crystal & symmetry & theory & result \\
\hline
Ba2Sr6Ca3 & R-3m & DFT-r2SCAN & states at the Fermi level 0.77 per eV per atom \\
ScTi6Ge4 & R-3m & DFT-r2SCAN & mean Bader basin volume (Sc) 12.0 Å³; mean Bader basin volume (Ti) 12.5 Å³; mean Bader basin volume (Ge) 24.9 Å³ \\
BNNiSr & P4/nmm, no. 129 & DFT-r2SCAN & mean Bader basin volume (Sr) 16.3 Å³; mean Bader basin volume (Ni) 13.0 Å³; mean Bader basin volume (B) 6.5 Å³; mean Bader basin volume (N) 16.8 Å³ \\
CaCuBN & P4/nmm & DFT-r2SCAN & energy of formation -0.78 eV/atom \\